First-principles data

Compound, Space group, Functional, Result, experimental value
europium ditelluride, P4/nmm, r²SCAN+rVV10, density 7.30 g/cm³; energy above competing phases -25 meV/atom; cohesive energy 3.81 eV/atom; states at Fermi level 1.07 per eV per atom, -
CaMg7Pd, P312, r2SCAN meta-GGA, density 2.64 g/cm³; energy above competing phases 131 meV/atom; cohesive energy 2.12 eV/atom; states at Fermi level 0.43 per eV per atom, -
Rb3CuAg2P2, C2/m, r2SCAN meta-GGA, density 4.48 g/cm³; energy above competing phases -2 meV/atom; cohesive energy 2.73 eV/atom, -
Mg4Rh7As6, Im-3m, r2SCAN meta-GGA, density 7.96 g/cm³; energy above competing phases -72 meV/atom; cohesive energy 4.36 eV/atom; states at Fermi level 0.33 per eV per atom, -
Li2CaN2, I4/mmm, r2SCAN meta-GGA, density 2.85 g/cm³; cohesive energy 3.40 eV/atom, -
K2Li3InO4, P2_1/c, r2SCAN meta-GGA, density 3.46 g/cm³; energy above competing phases 19 meV/atom; cohesive energy 3.81 eV/atom, -
vacancy-ordered double perovskite rubidium hexachlorozirconate, Fm-3m, r²SCAN+rVV10, density 3.10 g/cm³; energy above competing phases -133 meV/atom; cohesive energy 4.07 eV/atom, density = 2.94 g/cm³ (298 K)
antimony selenobromide, Pnma, vdW-DF-cx, density 5.53 g/cm³; energy above competing phases -41 meV/atom, "density = 5.57 g/cm³ (298 K, X-ray)"
AuZn4Ga4, I4/mmm, r2SCAN meta-GGA, density 8.48 g/cm³; energy above competing phases 130 meV/atom; cohesive energy 2.25 eV/atom; states at Fermi level 0.29 per eV per atom, -
KNa2VO4, I-42m, r2SCAN meta-GGA, density 2.78 g/cm³; energy above competing phases 1 meV/atom; cohesive energy 4.74 eV/atom, -
In2(NO2)Cl5, P1, rev-vdW-DF2, density 3.24 g/cm³; energy above competing phases 76 meV/atom, -
trigonal bismuth phosphate, -, r²SCAN+rVV10, density 5.60 g/cm³; energy above competing phases 35 meV/atom; cohesive energy 5.03 eV/atom, "density = 5.534 g/cm³ (ximengite, X-ray)"
BeBrCl, C2/m, PBE+D3, density 2.81 g/cm³, -
KAg5Se, Cmcm, r²SCAN+rVV10, density 7.71 g/cm³; energy above competing phases 62 meV/atom; cohesive energy 3.06 eV/atom; states at Fermi level 0.15 per eV per atom, -
LiSn, Pm-3m, r2SCAN meta-GGA, density 5.20 g/cm³; energy above competing phases 27 meV/atom; cohesive energy 2.72 eV/atom; states at Fermi level 0.30 per eV per atom, -
Al2BP3O12, C2, r2SCAN meta-GGA, density 2.45 g/cm³; energy above competing phases 19 meV/atom; cohesive energy 5.92 eV/atom, -
BaSm2O4, Pnma, r2SCAN meta-GGA, density 7.19 g/cm³; energy above competing phases -27 meV/atom, -
KSm2Hg2Tl, P4/mmm, r2SCAN meta-GGA, density 8.74 g/cm³; states at Fermi level 0.604 per eV per atom, -
molybdenum monocarbide, I4_1md, r2SCAN meta-GGA, density 8.67 g/cm³; energy above competing phases 22 meV/atom; cohesive energy 6.76 eV/atom; states at Fermi level 0.14 per eV per atom, MoC (phase not stated): density = 8.5 g/cm³ (pycnometry)
BaTiSi3O9, P-6c2, r2SCAN meta-GGA, density 3.66 g/cm³; energy above competing phases -21 meV/atom; cohesive energy 6.51 eV/atom, "density = 3.67 g/cm³ (benitoite, single crystal, natural gem, given as specific gravity)"
TlSnClF2, Amm2, rev-vdW-DF2, density 5.19 g/cm³, -
HgF2·H2O, Cm, r²SCAN+rVV10, density 6.34 g/cm³; energy above competing phases 63 meV/atom; cohesive energy 2.98 eV/atom, -
Ta2WRu, P4/mmm, r2SCAN meta-GGA, density 16.51 g/cm³; cohesive energy 7.87 eV/atom; states at Fermi level 0.306 per eV per atom, -
PbBiO2Cl, Cmcm, r2SCAN meta-GGA, density 8.14 g/cm³; energy above competing phases -68 meV/atom; cohesive energy 3.85 eV/atom, density = 8.16 g/cm³ (perite)
Th3Ru, Cmcm, DFT (PBEsol), density 12.49 g/cm³; states at Fermi level 1.08 per eV per atom, -
Ta5Ga3, I4/mcm, r2SCAN meta-GGA, density 13.94 g/cm³; energy above competing phases 14 meV/atom; cohesive energy 6.37 eV/atom; states at Fermi level 0.54 per eV per atom, -
CsNbN2, I-42d, r2SCAN meta-GGA, density 4.98 g/cm³; energy above competing phases -237 meV/atom; cohesive energy 5.18 eV/atom, -
Pd4PtZnSe, P4/mmm, r2SCAN meta-GGA, density 11.55 g/cm³; energy above competing phases 1 meV/atom; cohesive energy 4.07 eV/atom; states at Fermi level 0.22 per eV per atom, -
PbBe2N2, I4/mcm, r2SCAN meta-GGA, density 6.87 g/cm³; energy above competing phases 341 meV/atom; cohesive energy 4.47 eV/atom, -
Ca(SCN)2, C2/m, r2SCAN meta-GGA, density 2.02 g/cm³; energy above competing phases 238 meV/atom; cohesive energy 5.15 eV/atom, -
Mg2PtSi, P6_3/mmc, r2SCAN meta-GGA, density 6.53 g/cm³; energy above competing phases 192 meV/atom; cohesive energy 3.91 eV/atom; states at Fermi level 0.30 per eV per atom, -
MgZrBr4Cl2, C2, r²SCAN+rVV10, density 3.63 g/cm³; energy above competing phases 9 meV/atom; cohesive energy 3.86 eV/atom, -